DFT results

Task: estimate the PW91 result for Ti2InN MAX phase (at 9 GPa).
Answer: mean density of states in a window of roughly ±0.2 eV centred on E_F 0.484 states/eV per atom